DFT results

Calculations on AlGa2In3N6 (10-10) in P31m, trigonal (5.1 Å thick) with DFT-r2SCAN (remark: doubtful: it includes the strain energy of another functional's geometry) yield a γ_surf of 1.54 J/m^2.

With DFT-PBEsol, we obtain for MgO4Zn3 (11-20) in P3m1, trigonal (6.5 Å thick) a γ_surf of 1.14 J/m^2.

Calculations on the (100) surface of YAgTe2 in P-421m (10.4 Å film) with PET-OMAD-S (machine-learned potential) yield a γ_surf of 0.49 J/m^2.

Calculations on a (11-20)-oriented surface of zirconium carbide (ZrC) in R3m, rhombohedral (9.9 Å thick) with DFT (LDA) (remark: doubtful: it includes the strain energy of another functional's geometry) yield a γ_surf of 2.46 J/m^2. In experiments on ZrC (Fm-3m), the mean surface energy is 0.9 J/m².

With PET-OMat-S (machine-learned potential), we obtain for the (010) surface of CuInSSe in Cc (4.0 Å film) a γ_surf of 0.29 J/m^2.

Calculations on a (110)-oriented surface of orthorhombic tridymite (silica) in C2221, orthorhombic (4.4 Å thick) with MACE-MPA-0 (machine-learned potential) yield a γ_surf of 0.57 J/m^2. In the lab, SiO2 (amorphous) shows a mean surface energy of 0.259 J/m² (296 K, surface enthalpy, dried precipitated silica gel, heat of solution calorimetry).

Calculations on LaPd2Sb2 (100) in P4/nmm, tetragonal (7.1 Å thick) with PET-MAD-S 1.6 (machine-learned potential) yield a γ_surf of 0.82 J/m^2.

Calculations on BiCl4Tl (010) in Cmmm, orthorhombic (15.2 Å thick) with PET-MAD-S 1.6 (machine-learned potential) yield a γ_surf of 0.04 J/m^2.